Simulation summary

formula, symmetry, system, theory, wire-grid extinction ratio at 193 nm [dB], wire-grid transmittance at 193 nm [%]
tetragonal Nb2VO6, P42/mnm, -, "Meep, on r²SCAN+U with the gap of HSE06", 29.0, 27
KTaO3, Pm-3m, "gap: G0W0, wavelength: 193, period: 100, width: 30, height: 150", "Meep, on r²SCAN with the gap of G0W0@r²SCAN", 35.7, 27
monoclinic SrHoNiH5, P21/c, -, "Meep, on r²SCAN with the gap of HSE06", 33.1, 30
K2BaS2, P-3m1, -, "Meep, on r²SCAN with the gap of HSE06", 21.4, 36